DFT results

Q: What does PBE give for tetragonal HfWO5 (No. 107) (at 3 gigapascals) (remark: doubtful)?
A: The hole conductivity effective mass (directional harmonic mean) is 1.617 mₑ.

Task: estimate the LDA+U result for orthorhombic Ti2N2O (No. 36) (under uniaxial strain of -1% in the [100] direction).
Answer: calculated energy band gap 2.14 eV